Simulation summary

We ran LDA on AgCuS6 (C2/m) and found that its DOS near E<sub>F</sub> (about ±0.2 eV) is 0.344 states/eV per atom.
When a sheet of Ga2S2Te (R-3m) (2 layers) is calculated with r2SCAN-L, the DOS near E<sub>F</sub> (about ±0.2 eV) is 0.234 states/eV per atom.
When a (110) surface slab of HgCa (thickness of about 10 Å, with substitution of the outermost Hg by Mg) is calculated with WC, the DOS near E<sub>F</sub> (about ±0.2 eV) is 0.810 states/eV per atom.
When a (001) surface slab of Zr<sub>2</sub>C (approximately 9 Å thick) is calculated with vdW-DF3-opt1, the DOS near E<sub>F</sub> (about ±0.2 eV) is 0.653 states/eV per atom.